DFT results

Co2NiPt3 (Cmmm) by r2SCAN with spin–orbit coupling -> magnetocrystalline anisotropy coefficient 1.94 MJ/m³, magnetocrystalline anisotropy (MCA) 0.32 meV per magnetic atom, anisotropy field 5.3 T, hardness parameter κ 1.71, upper limit of the energy product 165 kJ/m³
YFe11Si (C2/m) by r2SCAN with spin–orbit coupling -> magnetocrystalline anisotropy coefficient 0.16 MJ/m³, magnetocrystalline anisotropy (MCA) 0.016 meV per magnetic atom, anisotropy field 0.22 T, hardness parameter κ 0.24, upper limit of the energy product 290 kJ/m³
Fe2NiZn (P4mm) by r2SCAN with spin–orbit coupling -> magnetocrystalline anisotropy coefficient 0.32 MJ/m³, magnetocrystalline anisotropy (MCA) 0.047 meV per magnetic atom, anisotropy field 0.54 T, hardness parameter κ 0.43, upper limit of the energy product 405 kJ/m³
Co3NiGa4 (P4/mmm) by r2SCAN with spin–orbit coupling -> magnetocrystalline anisotropy coefficient 0.074 MJ/m³, magnetocrystalline anisotropy (MCA) 0.014 meV per magnetic atom
V2FeNi6 (C2/m) by r2SCAN with spin–orbit coupling -> magnetocrystalline anisotropy coefficient 0.20 MJ/m³, magnetocrystalline anisotropy (MCA) 0.042 meV per magnetic atom, anisotropy field 2.1 T, hardness parameter κ 2.05, upper limit of the energy product 12 kJ/m³
V2CoSi (Ama2) by r2SCAN with spin–orbit coupling -> magnetocrystalline anisotropy coefficient 0.10 MJ/m³, magnetocrystalline anisotropy (MCA) 0.030 meV per magnetic atom, anisotropy field 1.1 T, hardness parameter κ 1.54, upper limit of the energy product 11 kJ/m³
CsFeBP3O11 (Pnma) by r2SCAN with spin–orbit coupling -> magnetocrystalline anisotropy coefficient 0.0057 MJ/m³, magnetocrystalline anisotropy (MCA) 0.0083 meV per magnetic atom
MnPd5Au2 (Pbam) by r2SCAN with spin–orbit coupling -> magnetocrystalline anisotropy coefficient 0.65 MJ/m³, magnetocrystalline anisotropy (MCA) 0.50 meV per magnetic atom